Simulation summary

Q: What does PBEsol + Landauer transport give for the Σ11 (7 7 10)/(1 1 14)[1-10] asymmetric tilt grain boundary in bcc Mo (remark: the same calculation in r2SCAN missed its lab check)?
A: The resistance-area product is 0.959 fΩ m², the mean electron reflectance with the (7 7 10) grain as the incident side is 54.2 %, the mean electron reflectance with the (1 1 14) grain as the incident side is 55.2 % and the conductance per area from the Landauer formula is 0.5704 ×10¹⁵ S/m².

Q: What does r2SCAN give for a vacancy of O next to interstitial H in α-Al2O3 [R-3c] (charge -3, C1 symmetry)?
A: The minimum H-Al bond distance at the defect site is 1.584 Å and the net integrated spin magnetization is 0 μ_B.

Task: estimate the PBE0-D3(BJ) result for gaseous LaCp2Ph.
Answer: dipole moment 2.72 D, HOMO level -6.18 eV, calculated E_LUMO − E_HOMO 4.84 eV, E_ZPE 671.2 kJ mol⁻¹, absolute entropy at 298 K (standard state) 546 J/(mol K) and calculated harmonic wavenumber of the strongest IR absorption band 785 cm^-1

Task: estimate the r2SCAN on r2SCAN+rVV10 geometries result for a slab model of the orthorhombic Pca21 ZrO2 (111) surface (free-standing, 5 cation layers) (polarized along c, with F⁻ and H⁺ adsorbed on the positive and negative surfaces respectively, each at a coverage of 1 per 46 Å²) (remark: not checked against measurements).
Answer: γ_surf (mean of both faces, relative to the crystal and free HF at 0 K) 0.87 J/m², relative energy (references: bulk monoclinic P21/c and free HF, 0 K) 299.2 meV per cation, E(parent bulk) − E(monoclinic P21/c bulk) 50.0 meV per cation and formation energy per pair of surface charges from the clean film and HF (negative when energetically favoured) -2.719 eV

Q: What does harmonic transition-state theory on rev-vdW-DF2 give for the step from cyclo[C(CH2CH3)(O)CHCHCHCH]* and O* (initial state) to cyclo[C(CH2CH3)(O)CHCCHCH]* and OH* (final state) on the Ir(211) facet (remark: this method missed its lab check on barriers)?
A: The common logarithm of the rate constant of the forward reaction in s⁻¹ per site, at 200 °C and unit coverages is -7.9, the common logarithm of the rate constant of the forward reaction in s⁻¹ per site, at 300 °C and unit coverages is -4.2, the common logarithm of the rate constant of the forward reaction in s⁻¹ per site, at 400 °C and unit coverages is -1.7 and the base-10 logarithm of the per-site reverse rate constant in s⁻¹ at 300 °C and unit coverages is 1.4.

Task: estimate the HSE06 on r2SCAN geometries result for an O atom (neighbours Ga at 1.92 Å (which has 4 O), In at 2.19 Å (3 O), In at 2.34 Å (5 O), In at 2.40 Å (6 O); 2.75 Å from the defect) at an O vacancy holding one H (charge 0; as H on metal; the missing O was bonded to 2 In and 2 Zn; nearest metals Zn at 1.9 Å, In at 2.0 Å, In at 2.5 Å, Zn at 2.8 Å and In at 3.5 Å) in melt-quenched amorphous InGaZnO4 (quench rate 270 K/ps) (remark: a learned potential made the glass; this form is never the stable one in HSE06).
Answer: site-projected s spin magnetisation (PAW sphere) 0.004 electrons and l = 1 projected spin population in the atom's PAW augmentation sphere 0.053 electrons

Q: What does HSE06 ΔSCF on r2SCAN+rVV10 geometries give for a C atom (in a molecule with no bond to the surface; bonded to 3 H and Si; one of 3 alike) of intact adsorbed SiMe3(NEt2) on α-cristobalite SiO2 (101) with silanol number αOH = 4.9 nm⁻² (single silanols) (0.61 nm⁻² coverage) (remark: its lab check passed, but had no case like this)?
A: The C 1s binding energy (referenced to the vacuum level of the adsorbate-free surface, calibrated to one measured line) is 289.50 eV.

Task: estimate the HSE06 result for Mo on Hf's site in a stack of monoclinic HfO2(010) between Mo(110) electrodes with 5.6 more O per nm² (interface 2, m-HfO2 side, 10.5 Å from the electrode's surface plane, site bonded to 7 O, 9.4×10¹³ /cm²) (remark: one site in one model; another charge is nearly as low).
Answer: charge state q(EF = EF,electrode) -1 e, electron transfer to the electrode from the defect (QTAIM/Bader), number of electrons -0.39, Mo–O bond length, the shortest bond of the Mo atom 2.02 Å and QTAIM atomic charge of Mo 1.98 e

Q: What does RPBE give for a 4-atom Ru cluster on bare β-Mo2N(001) (unreacted with the surface) (remark: the same calculation in r2SCAN+rVV10 missed its lab check; rests on an intact structure that is metastable against reacting with the surface)?
A: The energy of the heaped or upright form less the flat-lying form is 0.38 eV.

Q: What does HSE06 ΔSCF on r2SCAN geometries give for the nearest metal to an H on metal at interstitial H (charge -1) in amorphous In-Ga-Zn-O (In:Ga:Zn = 1:1:4) (remark: not checked against measurements; a learned potential made the glass; without the cell's charged background, about 0.2 eV higher per unit of positive charge; some sites include a lasting rearrangement of the glass; most sites probably have a lower form)?
A: The Ga 2p ⟨ΔEb⟩ over 4 Ga sites (zero at the mean Ga binding energy of the film without defects) is -0.14 eV, the Ga 2p BE shift vs. the defect-free film's Ga mean (lowest of 4 Ga sites) is -0.43 eV, the Ga 2p binding energy minus its mean over Ga atoms in the defect-free film, highest of 4 sites where the atom in question is Ga is 0.35 eV, the Zn 2p ⟨ΔEb⟩ over 10 Zn sites (zero at the mean Zn binding energy of the film without defects) is 0.20 eV, the Zn 2p BE shift vs. the defect-free film's Zn mean (lowest of 10 Zn sites) is 0.01 eV and the Zn 2p binding energy minus its mean over Zn atoms in the defect-free film, highest of 10 sites where the atom in question is Zn is 0.49 eV.

Q: What does r2SCAN ΔSCF give for a Ti atom (bonded to 1 O at 1.80 Å and 5 N at 2.09 to 2.24 Å; bonded to the added O; in the electrode's outer plane) at interstitial O (1.8 Å into the amorphous HfO2 from the electrode's outer plane) in a stack of TiN(001)/amorphous HfO2/TiN(001) with an excess of 5.2 O atoms nm⁻² (remark: atoms' shifts narrowly missed their lab check; one small model of the interface; the stack has a lower, rebuilt form; includes a wider rearrangement of the stack; atoms move off their sites)?
A: The Ti 2p3/2 BE (vs. EF, calibrated to one measured line) is 455.99 eV and the Ti 2p XPS peak shift on the binding-energy scale, measured from the mean position inside the defect-free electrode is 0.94 eV.

Q: What does harmonic transition-state theory on r2SCAN+rVV10//rev-vdW-DF2 give for CH2C(C)CO(ads) → CH2CC(ads) + CO(ads) on Ru(10-15) (remark: the same calculation in rev-vdW-DF2 missed its lab check on barriers)?
A: The log10 of the forward rate constant in s⁻¹ at 200 °C is 11.0, the log10 of the forward rate constant in s⁻¹ at 300 °C is 11.6, the log10 of the forward rate constant in s⁻¹ at 400 °C is 12.0 and the base-10 logarithm of the per-site reverse rate constant in s⁻¹ at 300 °C and unit coverages is 2.1.

Task: estimate the HSE06 result for La on Hf's site next to interstitial H in monoclinic HfO2 [P21/c] (charge -1, spin 1/2, about C1 symmetry, nucleus: La with 7 O at 2.24 to 2.48 Å and 1 H at 2.83 Å, part of the defect, 3.51 Å from the atom with the most spin) (remark: hardly checked against measurements for such a metal; this charge is never the stable one; the isotropic part lacks core polarization).
Answer: lanthanum-139 principal hyperfine constant closest to zero -0.60 MHz, intermediate-magnitude principal value of the ¹³⁹La hyperfine tensor -2.64 MHz and largest-magnitude principal value of the ¹³⁹La hyperfine tensor -3.10 MHz

Task: estimate the r2SCAN result for Co replacing Si at the coincidence interface between Si-terminated CoSi2(111) and Si-terminated 3C-SiC(111) (substituting on the most compressed Si site, one antisite atom per 1.10 nm², matched at 9:13 surface cells, rotated by 13.9°, SiC strained by 1.5% and 1.5%) (remark: not checked against measurements; an idealized interface, with no sites tried inside the SiC; the antisite atom relaxes over 1 Å off that site).
Answer: E_seg relative to a substitutional site in bulk CoSi2 (negative if bound) 0.72 eV

Task: estimate the r2SCAN result for Ta [Im-3m] (stretched equally in all directions within (111), thickness unconstrained).
Answer: d(Ta–Ta) of the most stretched bond at a biaxial strain of 0% 2.860 Å, d(Ta–Ta) of the most stretched bond at a biaxial strain of 0.8% 2.878 Å, d(Ta–Ta) of the most stretched bond at a biaxial strain of 2% 2.905 Å, d(Ta–Ta) of the most stretched bond at a biaxial strain of 4% 2.949 Å and d(Ta–Ta) of the most stretched bond at a biaxial strain of 6% 2.995 Å

Q: What does RPBE-D3//r2SCAN+rVV10 give for HfCp(NMe2)3 adsorbed on bare β-Ga2O3(010) (coverage 0.73 per nm², intact) (remark: not checked against measurements; partly dissociated, with a bond stretched by over 18%; the surface is metastable, as it has a lower form; a bond of the surface opens)?
A: The energy of adsorption, negative when adsorption is favorable is -3.11 eV.

Task: estimate the ωB97M-V/SMD//B3LYP-D4 result for the first transition state in the aqueous cleavage of the Si-Si bond of Si(OSiH3)3-SiH3 (a cluster model of silicon under its native oxide) by HF2⁻ (3 further explicit waters, etchant at 1 mol/L, associative path; at this point: Si-F forms).
Answer: Si-Si Wiberg bond order (bond to the leaving group) 0.90, IAO charge on the central Si atom 1.50 e, charge of the departing Si atom in the intrinsic atomic orbital basis 0.33 e and forming-bond Si–F Wiberg index 0.20

Task: estimate the r2SCAN result for sphalerite-type AlN with Sb occupying 16.7% of the cation sublattice (no applied stress, one SQS realization with cell contents Al40Sb8N48) (remark: not checked against measurements).
Answer: energy relative to the wurtzite-type (B4) structure 11.4 meV per formula unit

Q: What does HSE06 on r2SCAN geometries give for an O atom (bonded to 2 Ga; 1.95 Å from the defect) at interstitial H (charge +1; as a hydroxyl; nearest metals Ga at 2.6 Å, Zn at 2.6 Å, Ga at 2.6 Å, Ga at 2.9 Å and Ga at 3.3 Å) in amorphous In-Ga-Zn-O (In:Ga:Zn = 2:3:1) (remark: such values missed their lab check; a learned potential made the glass; the sign means little, as η is near 1)?
A: The C_Q (e²qQ/h) of ¹⁷O is -5.09 MHz.

Task: estimate the r2SCAN+rVV10 result for wurtzite Al0.67Sc0.33N with 12.5% Be on the cation sublattice compensated by V_N on 4.17% of N sites (no applied stress, one SQS realization with cell contents Al26Sc16Be6N46).
Answer: mean in-plane Born effective charge of N (plane normal to c) -2.74 e and average Born effective charge of N, ∥ c -2.94 e

Q: What does ωB97X-D3(BJ) give for gaseous GeMeI⁻ (doublet, anion of: iodo(methyl)germanium)?
A: The zero-point vibrational energy is 0.977 eV, the lowest harmonic vibrational wavenumber is 141 cm^-1 and the maximum harmonic vibrational wavenumber is 3114 cm^-1.

Q: What does a collision-limit estimate on r2SCAN-D4//PBE0-D3(BJ) give for the gas-phase reaction GaCl2(SH) → GaCl2 + SH (remark: not checked against measurements)?
A: The maximum possible log10 k∞ at 200 °C, k∞ in s⁻¹ is -18.3, the maximum possible log10 k∞ at 300 °C, k∞ in s⁻¹ is -12.1 and the maximum possible log10 k∞ at 400 °C, k∞ in s⁻¹ is -7.7.

Task: estimate the HSE06-D3(BJ)//r2SCAN+rVV10 result for the etch step F2(g) → F (on a further Si and a further Si) + F (on a further Si), with the surface's Si-Si parted (the first reaction of F2 near the Si-Ge back bond of (*Ge)2(*SiH)SiH; Ge in place of two of the site's Si neighbours) on dimer-reconstructed Si(100)-(2×1) surface with each dimer atom capped by one H (cell area 1.18 nm²) (remark: not checked against measurements).
Answer: reaction energy relative to the separated reactants -5.39 eV

Task: estimate the PBE0-D3(BJ)//ωB97X-D3(BJ) result for the gas-phase dissociative ionization e⁻ + WCl2Br → WCl2 + Br⁺ + 2 e⁻ (remark: not checked against measurements; a ground state's spin is unsure).
Answer: reaction threshold energy from thermochemistry at 0 K 15.57 eV

Task: estimate the rev-vdW-DF2 result for the surface reaction CH2CHCCH_ads → CH2CHCC_ads + H_ads on RhAl(110), Al/Rh termination.
Answer: length of the breaking C-H bond in the transition state 1.56 Å, imaginary frequency of the transition state (magnitude, rigid slab) 849 cm^-1, q_Bader(ads) at the TS -0.67 e and ZPVE correction to the forward barrier height -0.15 eV

Task: estimate the r2SCAN on r2SCAN+rVV10 geometries result for intact adsorbed SiCl2 on bare RuAl(110) (coverage 1.00 per nm²) (remark: at best metastable, as a reacted form is lower).
Answer: post-adsorption work function φ 5.29 eV

Q: What does CCSD(T)//ωB97X-D3(BJ) give for the gas-phase dissociative ionization e⁻ + MgHCl → MgCl⁺ + H + 2 e⁻ (remark: not checked against measurements)?
A: The reaction threshold energy from thermochemistry at 0 K is 10.65 eV.

Task: estimate the PBEsol result for zinc blende Ga0.75Sc0.25N with compensating vacancies on 2.08% of the cation sites and compensating vacancies on 2.08% of the N sites (stress-free, one quasi-random Ga35Sc12N47 cell).
Answer: lattice constant a 4.601 Å

Task: estimate the rev-vdW-DF2 result for the reaction NH* + O* → OH* + N* on Si-terminated TaSi2(10-12) (remark: not checked against measurements; the surface itself rearranges).
Answer: reaction energy at infinite separation of the adsorbed species 0.95 eV

Task: estimate the HSE06 + Boltzmann transport with a constant mean free path result for Heusler LiAg2In [Fm-3m] (r2SCAN structure) (remark: the same calculation in r2SCAN missed its lab check).
Answer: ordinary Hall effect (OHE) coefficient at 295 K (weak field, negative for electrons) 0.648 ×10⁻¹⁰ m³/C

Task: estimate the LDA result for an antiparallel bilayer of GaSe-type AlTe on InSe in AbbA CbbC stacking (registry given bottom first, anions in caps, strained to a shared lattice constant a) (remark: not checked against measurements).
Answer: VBM relative to the vacuum level above -5.318 eV and CBM energy referenced to the top-surface vacuum level -4.244 eV

Task: estimate the RPBE + defect scattering theory result for Ti_Nb in Nb [Im-3m].
Answer: residual resistivity per atomic percent in the dilute limit 1.00 μΩ cm per at.%